Simulation summary

## La3Ge2 (R-3)
PBEsol results
magnetic moment per atom: 0.0 μ_B/atom